compound  symmetry  theory  result
Li2TlBi3F16  P2  r2SCAN meta-GGA  magnetic moment 0.00 μB per atom
Mg2RuGe  P63/mmc  r2SCAN meta-GGA  width of the spectral range with hyperbolic behavior 0.17 eV; chroma 7; CIELAB lightness 75; a* value 0.00; color coordinate b* 7; plasma energy (minimum over polarisation directions) 3.27 eV